The (010) facet of V3Se4 (C2/m) (8.3 Å thick layer) was studied in HSE06 (remark: not the ground state), where its net magnetization equals 0.84 Bohr magnetons per atom.

Within HSE06, a film with its surfaces parallel to the (11-20) planes of La2PdCuO6 (roughly 8 angstroms thick) is found to have a net magnetization of 0.10 Bohr magnetons per atom.

Within r2SCAN, Co3Ni3In2 (Fmmm) is found to have a net magnetization of 0.66 Bohr magnetons per atom.

The (001) facet of Cr6Rh5Pt (Immm) (11.2 Å thick layer) was studied in LDA (remark: doubtful: the cells may be in different spin or electronic states, so their differences needn't come from the stated change), where its net magnetization equals 0.29 Bohr magnetons per atom.

FeMnCo2Ni8 (P-31m) was studied in LDA, where its net magnetization equals 1.09 Bohr magnetons per atom.

Within PBEsol, Ti6Zn7 (R-3m) is found to have a net magnetization of 0.22 Bohr magnetons per atom.

Within HSE06, the (100) surface of KNaEuNbO5 (P4/nmm) (11.3 Å film) is found to have a net magnetization of 0.67 Bohr magnetons per atom.

Within rMS-RPBEl, the (100) facet of RbK2OsO4 (I-4m2) (15.8 Å thick layer) is found to have a net magnetization of 0.12 Bohr magnetons per atom.

Within r2SCAN, the (11-20) facet of ZrNb2CrC4 (R3m) (6.3 Å thick layer) (remark: doubtful) is found to have a net magnetization of 0.08 Bohr magnetons per atom.

Within r2SCAN, CuHgO2 (C2/m) is found to have a net magnetization of 0.25 Bohr magnetons per atom.

A film with its surfaces parallel to the (101) planes of Zr3Fe2Au (around 9 Å in thickness, indices relative to the ordered structure's axes, outermost Fe exchanged for Mn) was studied in PBEsol, where its net magnetization equals 0.39 Bohr magnetons per atom.

Within r2SCAN, a film with its surfaces parallel to the (11-20) planes of MnCuGa (thickness ≈ 8 Å, Ni substituted for the outermost Cu) is found to have a net magnetization of 1.38 Bohr magnetons per atom.

Within LDA, Cr4Al5 (I4/mmm) is found to have a net magnetization of 0.17 Bohr magnetons per atom.

Fe3Pt4In (Pmmm) was studied in HSE06, where its net magnetization equals 1.42 Bohr magnetons per atom.

Within r2SCAN, the (11-20) facet of RbLiRhF6 (P312) (7.9 Å thick layer) is found to have a net magnetization of 0.11 Bohr magnetons per atom.

LaMnFeSi2 (I-4m2) was studied in r2SCAN, where its net magnetization equals 1.23 Bohr magnetons per atom.